Simulation summary

amorphous InGaZnO4 (cooled at 270 K/ps), O atom (bonded to 3 Ga at 1.88 to 1.91 Å), defect-free, quenched sample 2 by LAK on r²SCAN geometries (remark: such values missed their lab check; a learned potential made the glass) -> electric quadrupole coupling constant C_Q of the O-17 nucleus 4.86 MHz